Ga3InBP5 in R3m by r2SCAN => calculated bandgap 0.40 eV
C15 Ni2Pu by PBEsol (remark: without LO-TO splitting) => highest optical phonon frequency at Γ 306 cm^-1
Zn5MnPt6 in Immm by HSE06 (remark: not the ground state) => density of states within about 0.4 eV of the Fermi energy 0.187 states/eV per atom, DOS spin polarization near EF -2.78 %, max. atomic spin moment ms 4.385 Bohr magnetons
SnTi2Sr2O8 in C2/m, at the lattice parameters of Ca2Ti2SnO8 by PBEsol => calculated smallest valence-to-conduction band gap at the same k-point 3.093 eV
ScSbSe3 in P2_1/m, +0.8% isotropic strain within the (001) plane by rVV10 => mean atomic volume 27.4 A^3/atom
Mo5TaTi2 in P4/mmm by PBEsol => density of states within about 0.4 eV of the Fermi energy 1.009 states/eV per atom, energy per atom referenced to the I4/mmm atomic arrangement -1.784 meV per atom
Sn2Pb3SSe4 in R3m by BLYP (remark: doubtful: it includes the strain energy of another functional's geometry) => E_f -0.58 eV atom⁻¹
C10H5Cl2NO2 in P-1 by r2SCAN+D3(BJ) (remark: doubtful) => hole effective mass (harmonic mean over directions) 5.165 m_0
Ti2CoS4 in C2/m by HSE06 => density of states within about 0.2 eV of the Fermi energy 0.435 states/eV per atom
Ru4WTi5 in P4/mmm by r2SCAN+SOC => density of states within about 0.2 eV of the Fermi energy 0.422 states/eV per atom
Al3ScP4S12Se4 in P1 by r2SCAN => electron effective mass 0.91 m_0
Ca3SnF2 in Cmcm, at 2 GPa by HSE06 (remark: doubtful) => hole effective mass (harmonic mean over directions) 0.570 m_0
C6H8O4 in P1, at 4 GPa by rVV10 => mean atomic volume 7.5 A^3/atom
Mn8Cr in I4/mmm by PET-OMat-S (machine-learned potential) (remark: without LO-TO splitting) => highest optical phonon frequency at Γ 276 cm^-1
C10H11NTe in P-1, at 1 GPa by r2SCAN+D3(BJ) => longest C–X distance (X = first-shell neighbor) 1.412 Å, relative change in volume ΔV/V0 -7.050 %
MoSbF6 in P-3 by PET-OMat-S (machine-learned potential) (remark: not the ground state) => mean atomic volume 18.2 A^3/atom